Simulation summary

compound & symmetry & system & theory & remark & E_m [eV] \\
\hline
α-Al₂O₃ & No. 167 & C hopping between interstitial positions, path: the lowest for long-range travel, charge +4 & GGA-PBEsol & depends on the cell's size; not checked against measurements & 3.45 \\